First-principles data

CuMg4Y (Cmmm), r2SCAN structure, axes c < a < b by r²SCAN with spin–orbit coupling + Boltzmann transport with a constant mean free path (remark: the same calculation in r2SCAN missed its lab check; a component's sign depends on the scattering that is assumed; so anisotropic that a polycrystal's value can lie far from the mean) -> normal Hall coefficient at 295 K (low field along a, negative for n-type conduction) -0.348 ×10⁻¹⁰ m³/C, ordinary Hall coefficient for B ∥ b and ω_cτ ≪ 1 at 295 K (R_H < 0 for electrons) -0.059 ×10⁻¹⁰ m³/C, normal Hall coefficient at 295 K in a weak magnetic field parallel to c (negative for n-type conduction) -2.99 ×10⁻¹⁰ m³/C, low-field ordinary Hall constant at 295 K, averaged over field directions (positive if hole-like) -1.13 ×10⁻¹⁰ m³/C
CsCl-type LuCd (Pm-3m) by PBEsol + Boltzmann transport with electron-phonon scattering (remark: the same calculation in r2SCAN missed its lab check on Hall coefficients for a constant mean free path; may not be converged) -> weak-field ordinary Hall coefficient at 295 K -0.147 ×10⁻¹⁰ m³/C, μ_Hall (T = 295 K, e-ph scattering only) 0.79 cm²/(V s)
L21 InAg2La, r2SCAN structure by HSE06 + Boltzmann transport with a constant mean free path (remark: the same calculation in r2SCAN missed its lab check; the lattice has imaginary phonons at 295 K in one or more functionals) -> weak-field ordinary Hall coefficient at 295 K 4.12 ×10⁻¹⁰ m³/C
BaNiO3-type TiBaS3, r2SCAN structure by r²SCAN with spin–orbit coupling + Boltzmann transport with a constant relaxation time (remark: the same calculation in r2SCAN missed its lab check on Hall coefficients for a constant mean free path; its Fermi surface is small, so slight doping could change this greatly; it has a gap, or nearly one, in some functional, so may be no metal; a component's sign depends on the scattering that is assumed; may not be converged) -> normal Hall coefficient at 295 K (low field along a, negative for n-type conduction) -252 ×10⁻¹⁰ m³/C, normal Hall coefficient at 295 K in a weak magnetic field parallel to c (negative for n-type conduction) -104 ×10⁻¹⁰ m³/C, low-field ordinary Hall constant at 295 K, averaged over field directions (positive if hole-like) -203 ×10⁻¹⁰ m³/C
skutterudite NiP3, r2SCAN structure by HSE06 + Boltzmann transport with a constant mean free path (remark: the same calculation in r2SCAN missed its lab check) -> weak-field ordinary Hall coefficient at 295 K 4.19 ×10⁻¹⁰ m³/C
NiAs-type PtSb (P63/mmc), r2SCAN structure by HSE06 + Boltzmann transport with a constant relaxation time (remark: the same calculation in r2SCAN missed its lab check on Hall coefficients for a constant mean free path) -> normal Hall coefficient at 295 K (low field along a, negative for n-type conduction) 0.133 ×10⁻¹⁰ m³/C, normal Hall coefficient at 295 K in a weak magnetic field parallel to c (negative for n-type conduction) -1.71 ×10⁻¹⁰ m³/C, low-field ordinary Hall constant at 295 K, averaged over field directions (positive if hole-like) -0.483 ×10⁻¹⁰ m³/C
Pd3YS4 (Pm-3n), r2SCAN structure by LAK + Boltzmann transport with a constant relaxation time (remark: the same calculation in r2SCAN missed its lab check on Hall coefficients for a constant mean free path; the mean Hall coefficient's sign depends on the scattering that is assumed) -> weak-field ordinary Hall coefficient at 295 K -6.81 ×10⁻¹⁰ m³/C
Rh3W (P63/mmc), r2SCAN structure by r²SCAN with spin–orbit coupling + Boltzmann transport with a constant relaxation time (remark: the same calculation in r2SCAN missed its lab check on Hall coefficients for a constant mean free path) -> normal Hall coefficient at 295 K (low field along a, negative for n-type conduction) 3.67 ×10⁻¹⁰ m³/C, normal Hall coefficient at 295 K in a weak magnetic field parallel to c (negative for n-type conduction) 8.99 ×10⁻¹⁰ m³/C, low-field ordinary Hall constant at 295 K, averaged over field directions (positive if hole-like) 5.44 ×10⁻¹⁰ m³/C